Calculated properties

At the r2SCAN+rVV10 level, BaYAgSe3 (No. 63) shows a vibrational contribution to the free energy at 50 K of 21 meV/atom, a vibrational contribution to the free energy at 100 K of 15 meV/atom, a vibrational contribution to the free energy at 200 K of -12 meV/atom, a vibrational contribution to the free energy at 298 K of -50 meV/atom, a vibrational contribution to the free energy at 600 K of -211 meV/atom and a vibrational contribution to the free energy at 1000 K of -484 meV/atom.